Simulation summary

Task: estimate the r2SCAN+D4 result for BeZn3SeTe3 in Amm2.
Answer: mean electron effective mass 0.16 m_e

Q: What does GW (G0W0 from r2SCAN) give for Sr6SnGeNF in F-43m?
A: The calculated band gap is 0.4 eV.

Task: estimate the GGA-PBEsol result for AgBSiO4 in I-4 (remark: doubtful).
Answer: hole mass (harmonic mean over directions) 3.428 m_e

Q: What does HSE give for LaAuCuGa in R3m (on the lattice of LaNiCuGa)?
A: The density of states within about 0.2 eV of the Fermi level is 0.527 states/eV per atom and the mean Fermi velocity is 4.902 10⁵ m/s.

Task: estimate the DD-r2SCANH result for GaAl2PAs2 in I-4m2 (-2% uniaxial strain along [001]).
Answer: calculated band gap 2.1 eV

Q: What does r²SCAN give for iron monoaluminide (FeAl) in Imma (at 4 GPa) (remark: doubtful: the cells may differ in a second way, such as a distortion that only some of them made, so their differences needn't come from the stated change)?
A: The net magnetic moment is 1.1 μB/atom.

Q: What does r2SCAN+D3(BJ)-ATM give for SrCaMgAsP in Cmc2_1?
A: The hole mass (harmonic mean over directions) is 0.400 m_e.

Q: What does HSE give for Ba2NiN2 in Fmmm?
A: The net magnetic moment is 0.0 μB/atom.

Task: estimate the r²SCAN result for CaC2N2Se2 in C2/c.
Answer: lowest optical phonon at the zone centre (negative if imaginary) 51.09 cm⁻¹, mean electronic relative permittivity 3.781 and long-wavelength refractive index (mean over directions) 1.945

Task: estimate the GGA-PBEsol result for Li2AcBSe2S2 in Fmm2.
Answer: formation energy -1.3 eV/atom

Task: estimate the r²SCAN result for BeZnHgTe3 in Cc.
Answer: mean electron effective mass 0.12 m_e

Q: What does HSE give for GaInAl2O6 in P-3m1?
A: The calculated smallest direct gap is 4.639 eV.